Simulation summary

Task: estimate the DD-r2SCANH with spin-orbit coupling result for Bi1 I1 Se1 in Pnma, no. 62 (based on the r²SCAN-rVV10 crystal structure).
Answer: calculated band-gap energy 1.54 eV
As measured, it has a band gap of 1.32 eV (SbSI type).

Task: estimate the r2SCANh result for tolbachite (CuCl2) in C2/m, no. 12.
Answer: calculated band-gap energy 2.39 eV

Task: estimate the HSE06 hybrid DFT result for fluorite-type SrCl2.
Answer: calculated band-gap energy 6.57 eV
Experimentally, SrCl2 (Fm-3m) has a band gap of 7.5 eV.

Task: estimate the CAM-B3LYP result for HgCl2 in Pnma (on the r2SCAN+rVV10 structure).
Answer: calculated band-gap energy 7.11 eV
In experiments on it, the band gap is 4.4 eV.

Task: estimate the G0W0 from r2SCAN result for Li2In2SiS6 in Cc (on the r2SCAN structure).
Answer: calculated band-gap energy 3.89 eV
Experimentally, Li2In2SiS6 (Cc) has a band gap of 3.61 eV.

Task: estimate the HSE06 hybrid DFT result for Ce1 Cl1 O4 W1 in Pc, no. 7 (structure optimized with r2SCAN+U).
Answer: calculated band-gap energy 2.81 eV

Task: estimate the B3LYP result for green phase BaYb2CuO5.
Answer: calculated band-gap energy 3.02 eV

Task: estimate the revTPSS result for hexagonal TbInO3 in P63cm, no. 185 (remark: 4f levels left out).
Answer: calculated band-gap energy 2.11 eV